Simulation summary

LiNbFe2P2 (P4mm) was studied in r2SCAN, where its formation energy from the elements equals -0.6 eV atom⁻¹. Within HSE06, AgF2 (#33) is found to have a HSE06-calculated average altermagnetic (AM) splitting of opposite-spin bands of 0.020 eV. Within r2SCAN+rVV10, Tl4SnS4 (C2/m) is found to have a shear modulus of elasticity of 14 GPa and a Young's modulus of 37 GPa. CaSeO4 (#74) was studied in r2SCAN, where its magnetic moment equals 0.0 Bohr magnetons per atom. Within r2SCAN+U, HoCdMnScO6 (P-1) is found to have a formation energy from the elements of -2.9 eV atom⁻¹. Within r2SCAN, Ge3MoN4 (#30) is found to have a V/N of 13 Å³ per atom. CoVWN4 (#20) was studied in r2SCAN (remark: the magnetic order is undecided), where its max. atomic moment equals 2.18 Bohr magnetons, its magnetisation μ0M equals 0.31 T and its magnitude of the spin polarization at the Fermi level equals 44 %. Within r2SCAN+U, K4LiTi5F20 (#65) (remark: the magnetic order is undecided) is found to have a magnetic moment of 0.0 Bohr magnetons per atom. Within r2SCAN+rVV10, BiTeS4 (#1) is found to have a crystal density of 4.67 g cm⁻³, a decomposition energy (negative if stable) of 46 meV atom⁻¹ and an E_coh per atom of 3.04 eV atom⁻¹. Within r2SCAN, Li2Fe3Al3Zr2Ti2O18 (#150) is found to have a formation energy from the elements of -2.8 eV atom⁻¹. Within r2SCAN, KTi2F7 (#139) is found to have a V/N of 13 Å³ per atom. the (111) LaWO3 surface (#62) was studied in r2SCAN (remark: may be polar), where its γ_surf equals 1.3 J/m^2.